Calculated properties

Formula & Space group & Functional & Result \\
\hline
YCaLiBr6 & P-31c & hybrid DFT (HSE06) & theoretical E_gap 5.2 eV \\
Ta4TiSr3O15 & Pc & DFT (r2SCAN) & mean net atomic charge of Sr from Bader analysis 1.67 e; mean net atomic charge of Ti from Bader analysis 2.34 e; mean net atomic charge of Ta from Bader analysis 3.05 e; mean net atomic charge of O from Bader analysis -1.30 e \\
CoMnO4 & Pmc21 & r²SCAN+U+rVV10 & formation energy -1.3 eV per atom \\
CdCl2 & P-3m1 & r²SCAN+rVV10 & Cd-site V_zz 1.83 ×10²¹ V/m²; EFG asymmetry parameter η at the Cd site 0.00; Cl-site V_zz -2.92 ×10²¹ V/m²; EFG asymmetry parameter η at the Cl site 0.00; Cl NQCC (absolute value) 5.77 MHz; highest-frequency Cl NQR line 2.89 MHz \\
LaI2F & P63/mmc & r²SCAN+rVV10 & hole effective mass in the ab plane 1.4 m_e; c-axis hole effective mass 2.7 m_e \\
MgI2·2H2O & C2/m & r²SCAN+rVV10 & minimum O–H interatomic distance 0.97 angstrom; minimum Mg–O interatomic distance 2.01 angstrom; minimum H–I interatomic distance 2.57 angstrom \\
Ce2Br2Cl3 & C2/m & r²SCAN+U & minimum Ce–Cl interatomic distance 2.94 angstrom; minimum Ce–Br interatomic distance 3.18 angstrom \\
InBiTeO6 & P-31c & hybrid DFT (HSE06) & theoretical minimum direct band gap 3.68 eV; theoretical band gap with SOC 2.92 eV; theoretical smallest direct gap including spin–orbit coupling (SOC) 3.24 eV \\